| Formula | Symmetry | Theory | Result |
|---|---|---|---|
| hexagonal BaAuAs | P6₃/mmc, no. 194 | r²SCAN+rVV10 | theoretical density 8.39 g/cc; energy above the lowest-energy combination of other phases -154 meV atom⁻¹; cohesive energy of the solid 4.11 eV atom⁻¹; total density of states (TDOS) at EF 0.03 per eV per atom |
| tetragonal W₅Ge₃ | I4/mcm, no. 140 | r²SCAN | theoretical density 15.62 g/cc; energy above the lowest-energy combination of other phases 225 meV atom⁻¹; cohesive energy of the solid 6.21 eV atom⁻¹; total density of states (TDOS) at EF 0.50 per eV per atom |
| Cs2BaW2O8 | R-3m | r²SCAN | magnetic moment per atom 0.00 μ_B/atom |
| monoclinic Sr₂InN | Pm, no. 6 | r²SCAN+rVV10 | theoretical density 4.79 g/cc; energy above the lowest-energy combination of other phases 66 meV atom⁻¹; cohesive energy of the solid 3.47 eV atom⁻¹; total density of states (TDOS) at EF 0.19 per eV per atom |